The etch step (*Ge)(*GeH)2GeH + H2O(g) → (*GeH)2GeH(OH) + *GeH (H2O breaking the Ge-Ge back bond) on H-terminated Ge(110) (one H per surface Ge atom) (lateral cell size: 1.36 nm²) was studied in HSE06-D3(BJ)//r²SCAN+rVV10 (remark: its k-points omit Γ, so the gap may be too wide; the product has a lower form), where its theoretical gap of the thin slab with its surface states (with the products adsorbed) equals 2.48 eV.
Within HSE06-D3(BJ)//r²SCAN+rVV10, the etch step (*Si)2(*SiH)SiBr + Br2(g) → (*Si)(*SiH)SiBr2 + *SiBr (Br2 breaking the Si-Si back bond) on H-Si(100) surface (2×1, 1 H on each dimer atom) (lateral cell size: 1.18 nm²) (remark: its k-points omit Γ, so the gap may be too wide) is found to have a theoretical gap of the thin slab with its surface states (before the step) of 2.10 eV, a highest occupied level of the slab (before the step, relative to vacuum) of -5.72 eV, a lowest unoccupied level of the slab (before the step, relative to vacuum) of -3.61 eV, a theoretical gap of the thin slab with its surface states (after the step, with any gaseous product gone) of 2.16 eV, a highest occupied level of the slab (after the step, with any gaseous product gone, relative to vacuum) of -5.89 eV and a lowest unoccupied level of the slab (after the step, with any gaseous product gone, relative to vacuum) of -3.72 eV.
Within r²SCAN+rVV10, the etch step (*O)SiF3 + ClF3(g) → *OClF2 + SiF4(g) (ClF3 breaking the last Si-O back bond; once the site has reacted with 2 HF) on hydroxylated α-cristobalite SiO$_2$(101) (4.9 OH/nm², single silanols) (lateral cell size: 1.63 nm²) is found to have a theoretical gap of the thin slab with its surface states (before the step) of 6.63 eV and a theoretical gap of the thin slab with its surface states (after the step, with any gaseous product gone) of 3.48 eV.
Within r²SCAN+rVV10, the reaction NH2* + aniline → NHPh* + NH3 (surface group's replacement) on β-Si3N4(0001) with 6.0 NH2 and 6.0 NH per nm² (1.50 nm² cell) is found to have a theoretical gap of the thin slab with its surface states (before the step) of 3.70 eV and a theoretical gap of the thin slab with its surface states (after the step, with any gaseous product gone) of 3.80 eV.